DFT results

PBEsol+SOC predicts that the (10-10) surface of MnAl5 in P6322 (4.1 Å film) has a vacuum work function of 4.34 eV.
r²SCAN predicts that a Cu_Ni center in L12 PtNi3 in #221 (site fraction 1/24) has a substitution energy of 0.08 eV.
r2SCANh predicts that a Hg_Tl center in thallium gallium fluoride TlGaF6 in #148 (site fraction 1/4) has a theoretical largest spacing between adjacent energy levels near the Fermi level of 3.188 eV, a theoretical energy separation between the highest filled and lowest empty states of 0.000 eV, a net spin magnetisation per cell of 1 μ_B and a largest on-site spin moment of 0.319 μ_B.
r2SCAN+rVV10 gives FePt5Zn4 in P4/mmm a N(E) within ~0.2 eV of EF of 0.324 states/eV per atom, a spin polarization near the Fermi level of -33.80 % and a largest on-site spin moment of 3.365 μ_B.
r²SCAN predicts that the (100) surface of La4InTe3 in I4/mmm (12.8 Å film) has a N(E) within ~0.2 eV of EF of 0.411 states/eV per atom.
GGA-PBEsol predicts that a Ge_Al center in La-Co-Al compound LaCo4Al in #187 (site fraction 1/6) has a N(E) within ~0.4 eV of EF of 1.179 states/eV per atom, a spin polarization near the Fermi level of -53.98 %, a net spin magnetisation per cell of 23.27 μ_B and a largest on-site spin moment of 1.424 μ_B.
DFT-LDA predicts that an Ag_Mg center in magnesium zirconium antimonide MgZrSb2 in #164 (site fraction 1/9) has a N(E) within ~0.4 eV of EF of 0.348 states/eV per atom.
DD-RSH-CAM gives In substituting for V in HfV2O7 in Pa-3 (1 in 8) (remark: doubtful) a theoretical largest spacing between adjacent energy levels near the Fermi level of 2.774 eV and a theoretical energy separation between the highest filled and lowest empty states of 2.774 eV.